formula, symmetry, functional, result, experiment
UPtGe, R3m, DFT (r2SCAN), crystallographic density D_x 12.42 g cm⁻³; atomisation energy per atom 5.69 eV per atom; density of states at the Fermi level 0.774 per eV per atom, -
farringtonite Mg3(PO4)2, -, r2SCAN+rVV10, crystallographic density D_x 2.79 g cm⁻³; energy above the lowest-energy combination of other phases 9 meV atom⁻¹; atomisation energy per atom 5.61 eV per atom, "density = 2.76 g/cm³ (farringtonite, calculated from X-ray cell)"